Computed values

When lead replacing indium in corundum-type In2O3 (on 1 of 12 sublattice sites) is calculated with r2SCAN, the lattice constant a is 5.557 Å, the lattice constant c is 14.66 Å, the mean distance from the doped site to its 6 nearest neighbours is 2.314 Å and the change in volume per atom is 1.903 %. We ran PBE+D3(BJ) on Zr2SeTe3 [P3m1, no. 156] and found that its lattice constant a is 3.832 Å and its lattice constant c is 12.90 Å. We ran r2SCAN on beryllium replacing aluminum (site 3 of 3) in GaAlAs2 [P3m1, no. 156] (on 1 of 12 sublattice sites) and found that its lattice constant a is 3.982 Å, its lattice constant c is 19.69 Å, its mean distance from the doped site to its 4 nearest neighbours is 2.303 Å and its change in volume per atom is -1.225 %. We ran PBE on nitrogen replacing carbon in YTaC2 [R-3m, no. 166] (on 1 of 14 sublattice sites) and found that its lattice constant a is 3.299 Å, its lattice constant c is 16.73 Å, its mean distance from the doped site to its 6 nearest neighbours is 2.373 Å and its change in volume per atom is -0.411 %.